Compound, Method, Hirshfeld charge of Mo in the first reactant [e], H–O interatomic distance for the bond undergoing reaction in the second reactant [Å], H–O Mayer bond order in the second reactant (reacting bond)
addition channel of the gas-phase MoO2Cl2 + HCOOH reaction leading to MoO(HCOO)(OH)Cl2, ωB97X-D3(BJ), 0.89, 0.97, 0.95